Simulation summary

We ran BEEF-vdW on a sheet of RuInI6 (C2) (2 layers) and found that its magnetic moment is 0.12 μB/atom.

We ran MACE-MPA-0 (machine-learned potential) on Cs4RuO4 (I4/m, no. 87) (remark: not the ground state) and found that its lowest optical phonon at the zone centre (negative if imaginary) is 16.31 cm⁻¹.

We ran r²SCAN on the neutral calcium vacancy (next to 3 Ca, 1 La and 12 Pt) in Ca3LaPt8 (P1, no. 1) (pure-element reservoirs, 36-atom supercell) and found that its formation energy is 2.12 eV.

When the (11-20) surface of SrAuAg2 (R3m, no. 160) (4.7 Å thick layer) is calculated with MS0 (remark: doubtful), the work function is 3.91 eV.